DFT results

Calculations on Al₄GaNP₄ (Imm2) (+1% axial strain in the [001] direction) with LDA yield an electron effective mass of 0.20 m₀.